According to optPBE-vdW, the Sc_Mg defect in rocksaline MoMgN2 (12.5% Sc doping) (remark: doubtful: the moment doesn't fit the electron count, so bands are partly filled on this k-mesh) has a total magnetic moment per cell of 0.871 μ_B and a maximum spin magnetic moment on a single atom of 0.107 μ_B.
At the HSE12s level, the Sn_As defect (site 1 of 3) in AlGaBAs3 (space group Cm, monoclinic) (1 of 18 replaced) (remark: doubtful: a missing or small moment may come from starting with too little spin, or none) shows a total magnetic moment per cell of 0.000 μ_B and a maximum spin magnetic moment on a single atom of 0.000 μ_B.
At the DFT (r2SCAN) level, the Cd_Al defect (site 4 of 4) in Al7N2As5 (space group Cm, monoclinic) (1 of 14 replaced) (remark: doubtful) shows a total magnetic moment per cell of 0.256 μ_B and a maximum spin magnetic moment on a single atom of 0.044 μ_B.
According to r2SCAN+rVV10, the V_O^× defect (next to 1 Fe and 1 Ta) in FeTa2K3O9 (space group P-3m1, trigonal) (cell size N_atoms = 30) has a total magnetic moment per cell of 8 μ_B and a maximum spin magnetic moment on a single atom of 3.104 μ_B.
According to PBEsol+U, the P_O defect (2-fold site) in wolframite-type indium vanadate (space group P2/c, monoclinic) (12.5% P doping) has a total magnetic moment per cell of 1 μ_B and a maximum spin magnetic moment on a single atom of 1.010 μ_B.
According to r2SCAN+D3(BJ), Ga substituting for Se (site 2 of 2) in SeO2 (space group Pmc21) (1 in 8) (remark: doubtful: the cell isn't fully relaxed) has a total magnetic moment per cell of 1 μ_B and a maximum spin magnetic moment on a single atom of 0.759 μ_B.
At the r2SCAN+rVV10 level, Se substituting for O in Ca4NiO6 (space group R-3c) (1 in 24) shows a total magnetic moment per cell of 4 μ_B and a maximum spin magnetic moment on a single atom of 1.458 μ_B.
According to r2SCAN+rVV10, Hg substituting for Ag (5-fold site) in Ag2Mo2O7 (space group P-1) (1 in 8) (remark: doubtful) has a total magnetic moment per cell of 1 μ_B.
At the PBEsol+SOC level, the As_Te defect in Cs6OTe2 (space group Fm-3m, cubic) (25% As doping) shows a total magnetic moment per cell of 0.987 μ_B and a maximum absolute local orbital moment of 0.036 μ_B.
At the vdW-DF-cx level, In substituting for Ti in MgTiF6 (space group P-31c) (1 in 6) shows a total magnetic moment per cell of 1 μ_B and a maximum spin magnetic moment on a single atom of 0.131 μ_B.
At the DFT (PBEsol) level, a neutral Ag interstitial in LiCa2AgCl6 (space group R3) (30-atom cell) (remark: doubtful) shows a total magnetic moment per cell of 0.126 μ_B and a maximum spin magnetic moment on a single atom of 0.031 μ_B.
According to DFT (PBEsol), Sn substituting for Ta in Ta2O5 (space group Cmmm) (1 in 8) (remark: doubtful) has a total magnetic moment per cell of 0.060 μ_B and a maximum spin magnetic moment on a single atom of 0.004 μ_B.
At the DFT (LDA) level, F substituting for O in Cs2IrOCl5 (space group Cmcm) (1 in 4) shows a total magnetic moment per cell of 6.991 μ_B and a maximum spin magnetic moment on a single atom of 0.920 μ_B.
At the r2SCAN+D3(BJ)-ATM level, the Zr_Sc defect in ScYRb2Se4 (space group P2/m, monoclinic) (1 of 4 replaced) shows a total magnetic moment per cell of 1 μ_B and a maximum spin magnetic moment on a single atom of 0.501 μ_B.
At the DFT (r2SCAN) level, the Fe_Zn defect (next to 4 Se) in Zn3SSe2 (space group P31m, trigonal) (1 of 18 replaced) shows a total magnetic moment per cell of 4.001 μ_B and a maximum spin magnetic moment on a single atom of 3.417 μ_B.
At the optB86b-vdW level, the Sc_Ti defect in LiNbO3-type magnesium titanate (1 of 8 replaced) shows a total magnetic moment per cell of 0.984 μ_B and a maximum spin magnetic moment on a single atom of 0.105 μ_B.
According to LDA+U, the Ru_Cu defect in chalcopyrite-type CuPN2 (25% Ru doping) (remark: doubtful: the moment doesn't fit the electron count, so bands are partly filled on this k-mesh) has a total magnetic moment per cell of 0.656 μ_B and a maximum spin magnetic moment on a single atom of 0.366 μ_B.
According to vdW-DF-cx, Na substituting for Sc (site 3 of 3) in B-type Sc2O3 (space group C2/m) (1 in 12) has a total magnetic moment per cell of 1.995 μ_B and a maximum spin magnetic moment on a single atom of 0.505 μ_B.
According to r2SCAN+D3(BJ)-ATM, the As_Se defect in GaKSe2 (space group C2/c, monoclinic) (1 of 16 replaced) has a total magnetic moment per cell of 1 μ_B and a maximum spin magnetic moment on a single atom of 0.416 μ_B.
At the r2SCAN+rVV10 level, Rh substituting for Fe in K2FeC4O4 (space group Fddd) (1 in 4) shows a total magnetic moment per cell of 1 μ_B and a maximum spin magnetic moment on a single atom of 0.053 μ_B.
At the DFT (PBEsol) level, the V_Pb^× defect (next to 2 S and 2 Se) in Cd3PbS3Se (space group Cm, monoclinic) (cell size N_atoms = 32) (remark: doubtful) shows a total magnetic moment per cell of 0.210 μ_B and a maximum spin magnetic moment on a single atom of 0.044 μ_B.
According to DFT (r2SCAN), the Ba_Lu defect (site 2 of 3) in LuYO3 (space group Cm, monoclinic) (1 of 6 replaced) has a total magnetic moment per cell of 1 μ_B and a maximum spin magnetic moment on a single atom of 0.484 μ_B.
According to DFT (LDA), the In_Ge defect in KGeCl3 (potassium germanium chloride) (space group P21/m, monoclinic) (1 of 6 replaced) has a total magnetic moment per cell of 1 μ_B and a maximum spin magnetic moment on a single atom of 0.596 μ_B.
According to DFT (PBEsol), a neutral H interstitial in Bi2WO6 (space group P42/mnm) (36-atom cell) has a total magnetic moment per cell of 1 μ_B and a maximum spin magnetic moment on a single atom of 0.595 μ_B.